Calculated properties

| Compound | Symmetry | Case | Method | Remark | A_iso(⁶⁹Ga) [MHz] | ⁶⁹Ga anisotropic hyperfine parameter b (A∥ = a + 2b) [MHz] |
|---|---|---|---|---|---|---|
| wurtzite GaN | P63mc | B on Ga's site next to a vacancy of Ga, charge -2, spin 1/2, about C1 symmetry, nucleus: Ga with 4 N at 1.93 to 2.00 Å, 2.0 Å from the atom with the most spin | PBEsol on HSE06 geometries | the isotropic part lacks core polarization | -72.8 | -2.19 |